DFT results

Formula; Space group; Functional; Magnetic moment [Bohr magnetons per atom]
Sr₈Bi₅Cl; I-4; r2SCAN+rVV10; 0.00
HfMn₆GaSn₅; P-6m2; r²SCAN; 0.00